DFT results

Cu4Ni3 [C2/m, monoclinic], (1 0 0) face, 10.8-Å-thick slab
functional: PET-OMat-S (machine-learned potential)
surface energy: 2.1 J/m²

Sr2SnS3 [C2/c], (001) surface, 7.9 Å film
functional: HSEsol
remark: doubtful: it includes the strain energy of another functional's geometry
surface energy: 0.4 J/m²

WTiN [I4_1md, tetragonal], (1 1 0) face, 4.5-Å-thick slab
functional: PET-MAD-S 1.6 (machine-learned potential)
surface energy: 3.2 J/m²

CuH [P63mc], (11-20) surface, 7.1 Å film
functional: LDA
remark: doubtful: it includes the strain energy of another functional's geometry
surface energy: 0.6 J/m²

Sc2O [P-3m1], (11-20) surface, 8.0 Å film
functional: PET-MAD-S 1.6 (machine-learned potential)
surface energy: 1.2 J/m²

Ni5Pt [P4/mmm, tetragonal], (1 1 0) face, 10.9-Å-thick slab
functional: PBEsol
surface energy: 2.4 J/m²

Ni2CoWSi5 [P3m1, trigonal], (11-20) face, 7.5-Å-thick slab
functional: PBEsol
surface energy: 2.1 J/m²

Ti2PBi [P63/mmc], (11-20) surface, 5.4 Å film
functional: r²SCAN
surface energy: 1.4 J/m²

FeB [Cmcm, orthorhombic], (1 0 0) face, 7.1-Å-thick slab
functional: HSE06
remark: doubtful: it includes the strain energy of another functional's geometry
surface energy: 2.8 J/m²

AlZn2PdPt2Ti3 [Amm2, orthorhombic], (0 1 0) face, 19.3-Å-thick slab
functional: r2SCAN+SOC
remark: doubtful: it includes the strain energy of another functional's geometry
surface energy: 2.3 J/m²

BaRh2In [R-3m], (11-20) surface, 6.9 Å film
functional: r²SCAN
surface energy: 1.0 J/m²

NbRb2Cl6 [Fm-3m, cubic], (1 1 1) face, 5.7-Å-thick slab
functional: PET-OMAD-S (machine-learned potential)
surface energy: 0.1 J/m²

PtB [I4/mmm], (100) surface, 3.8 Å film
functional: PET-MAD-S 1.6 (machine-learned potential)
surface energy: 2.0 J/m²

Pb3SnSe2Te2 [Cm], (010) surface, 4.4 Å film
functional: HSE06
surface energy: 0.2 J/m²

Zr6C3O2 [C2/m, monoclinic], (1 1 0) face, 9.4-Å-thick slab
functional: BEEF-vdW
remark: doubtful: it includes the strain energy of another functional's geometry
surface energy: 2.5 J/m²

In2CuAsSe2 [I-4m2, tetragonal], (1 0 0) face, 8.4-Å-thick slab
functional: GAM
remark: doubtful: it includes the strain energy of another functional's geometry
surface energy: 0.3 J/m²

Ti6N5 [C2/m], (110) surface, 8.5 Å film
functional: HSE06
remark: doubtful: it includes the strain energy of another functional's geometry
surface energy: 2.6 J/m²

NbFeSr2O6 [P2_1/c, monoclinic], (0 1 0) face, 5.6-Å-thick slab
functional: PET-OMat-S (machine-learned potential)
remark: not the ground state; doubtful
surface energy: 0.8 J/m²

In5P4As [I-4, tetragonal], (1 0 0) face, 4.7-Å-thick slab
functional: PET-OMat-S (machine-learned potential)
surface energy: 0.8 J/m²

tetragonal TlS [I4/mcm], (101) surface, 10.2 Å film
functional: LDA
remark: doubtful: it includes the strain energy of another functional's geometry
surface energy: 0.4 J/m²

Co6Mn5Si [Immm, orthorhombic], (0 0 1) face, 5.9-Å-thick slab
functional: HSE06
remark: doubtful: it includes the strain energy of another functional's geometry
surface energy: 1.9 J/m²

AuZr8 [I4/mmm, tetragonal], (1 0 0) face, 14.3-Å-thick slab
functional: LDA
remark: doubtful: it includes the strain energy of another functional's geometry
surface energy: 2.1 J/m²

MgRuCoSi [F-43m], (110) surface, 10.3 Å film
functional: r²SCAN
surface energy: 1.9 J/m²

Mo2C [Pnnm, orthorhombic], (0 1 0) face, 10.4-Å-thick slab
functional: r2SCAN+D3(BJ)-ATM
surface energy: 3.4 J/m²